Simulation summary

r2SCAN+rVV10 run on TiVO4(NO3) (space group #186) finished: net magnetization = 0.00 μB per atom
r2SCAN run on Mn3IrSi (space group #198) (remark: the magnetic order is undecided) finished: net magnetization = 0.68 μB per atom
r2SCAN run on BaNi2Fe2N4 (space group #11) finished: net magnetization = 0.00 μB per atom
r2SCAN+rVV10 run on MnZn2Ga2P4 (space group #156) finished: net magnetization = 0.00 μB per atom
r2SCAN+rVV10 run on PtGa2SiS6 (space group #31) finished: net magnetization = 0.00 μB per atom
r2SCAN run on YNiBi (space group #129) finished: net magnetization = 0.00 μB per atom
r2SCAN run on AlMo3O6 (space group #176) finished: net magnetization = 0.00 μB per atom
r2SCAN run on Cs4WS5 (space group #4) finished: net magnetization = 0.00 μB per atom
r2SCAN+rVV10 run on SnPo (space group #225) finished: net magnetization = 0.00 μB per atom
r2SCAN+rVV10 run on CuSc2Te2F4 (space group #63) finished: net magnetization = 0.00 μB per atom
r2SCAN run on TiNiH3 (space group Cmcm) finished: net magnetization = 0.00 μB per atom
r2SCAN run on BaCoN (space group P42/mmc) finished: net magnetization = 0.00 μB per atom
r2SCAN run on ScMn2Ir3Si3 (space group #62) finished: net magnetization = 0.84 μB per atom
r2SCAN run on Sr2Cu3Co2N3 (space group #131) finished: net magnetization = 0.42 μB per atom
r2SCAN+U run on triiron tetraoxide (space group #6) finished: net magnetization = 0.64 μB per atom; vs lab value: Fe3O4 (inverse spinel, Fd-3m): saturation moment per atom 0.586 μB (low temperature)
HSEsol run on Cu15O12(AsO4)2 (space group #2) finished: net magnetization = 0.00 μB per atom